Task: estimate the r2SCAN+rVV10 result for S/Nb(110) with 9.8 S atoms nm⁻² adsorbed on the originally clean surface (lateral cell area of 0.92 nm²) (remark: a rebuilt layer, which a real surface needn't reach; from a provisional projection).
Answer: average S–Nb ICOHP of added S bonded to 4 Nb -2.71 eV and mean ICOBI per S–Nb bond, added S with 4 Nb neighbors 0.48